- CoAuIn3 intermetallic (space group P3m1), (11-20)-oriented surface, slab thickness = 9.0 Å: r2SCAN meta-GGA mean distance to the nearest neighbour 2.659 Å, distance between the film's outermost nuclei 7.130 Å, shortest distance between two atoms 2.553 Å
- calcium rhodium cobalt phosphide (CaRhCoP2) (space group I-4m2), (100)-oriented surface, slab thickness = 5.8 Å: DFT (PBEsol) mean distance to the nearest neighbour 2.337 Å, distance between the film's outermost nuclei 4.564 Å, shortest distance between two atoms 2.112 Å
- Ti6WAl5 (space group Cmmm), (010) surface, 18.5 Å film: r2SCAN meta-GGA mean distance to the nearest neighbour 2.750 Å, distance between the film's outermost nuclei 16.61 Å, shortest distance between two atoms 2.686 Å
- vanadium tungsten molybdenum germanide (VWMoGe6) (space group Fmm2), (100)-oriented surface, slab thickness = 7.0 Å: r2SCAN meta-GGA mean distance to the nearest neighbour 2.597 Å, distance between the film's outermost nuclei 4.848 Å, shortest distance between two atoms 2.542 Å
- FeCo6Ni5 intermetallic (space group Immm), (001)-oriented surface, slab thickness = 10.3 Å: DFT (PBEsol) mean distance to the nearest neighbour 2.398 Å, distance between the film's outermost nuclei 8.529 Å, shortest distance between two atoms 2.379 Å
- cesium lead bromide (Cs2PbBr4) (space group C2/m), (100)-oriented surface, slab thickness = 12.5 Å: HSE06 hybrid DFT mean distance to the nearest neighbour 3.209 Å, distance between the film's outermost nuclei 10.80 Å, shortest distance between two atoms 2.994 Å
- nickel dioxide (space group P6_3mc), nanosheet, 4-layer: HSE06+D3 mean distance to the nearest neighbour 1.846 Å, height between the outermost atoms 15.64 Å, mean spacing of the layers 4.592 Å
- Cs2K2HgSb2 (space group R-3m), (11-20) surface, 15.2 Å film: HSE06 hybrid DFT mean distance to the nearest neighbour 3.257 Å, distance between the film's outermost nuclei 13.01 Å, shortest distance between two atoms 2.663 Å
- Cu2Al3 intermetallic (space group P-3m1), (11-20)-oriented surface, slab thickness = 8.2 Å: r2SCAN meta-GGA mean distance to the nearest neighbour 2.471 Å, distance between the film's outermost nuclei 6.518 Å, shortest distance between two atoms 2.450 Å
- strontium nickel copper phosphide (Sr2NiCuP2) (space group P-6m2), (11-20)-oriented surface, slab thickness = 9.9 Å: r2SCAN meta-GGA mean distance to the nearest neighbour 2.482 Å, distance between the film's outermost nuclei 8.191 Å, shortest distance between two atoms 2.151 Å
- Co3Ag3Cu intermetallic (space group R3m), (11-20)-oriented surface, slab thickness = 5.3 Å: DFT (PBEsol) mean distance to the nearest neighbour 2.442 Å, distance between the film's outermost nuclei 4.287 Å, shortest distance between two atoms 2.235 Å
- AgF2 (space group I4/mcm), (101) surface, 6.1 Å film: r2SCAN meta-GGA mean distance to the nearest neighbour 2.050 Å, distance between the film's outermost nuclei 5.156 Å, shortest distance between two atoms 2.035 Å
- TaSn2 intermetallic (space group I4/mcm), (101)-oriented surface, slab thickness = 8.6 Å: r2SCAN meta-GGA mean distance to the nearest neighbour 2.782 Å, distance between the film's outermost nuclei 7.192 Å, shortest distance between two atoms 2.684 Å
- TaAuAg (space group P4/nmm), (110) surface, 6.0 Å film: r2SCAN meta-GGA mean distance to the nearest neighbour 2.829 Å, distance between the film's outermost nuclei 4.218 Å, shortest distance between two atoms 2.763 Å
- SrScCuSSe2(110) surface (space group Cmcm), slab thickness = 7.5 Å: r2SCAN meta-GGA mean distance to the nearest neighbour 2.450 Å, distance between the film's outermost nuclei 6.739 Å, shortest distance between two atoms 2.218 Å
- LaY2In intermetallic (space group I-4m2), (100)-oriented surface, slab thickness = 9.5 Å: r2SCAN meta-GGA mean distance to the nearest neighbour 3.275 Å, distance between the film's outermost nuclei 7.785 Å, shortest distance between two atoms 3.243 Å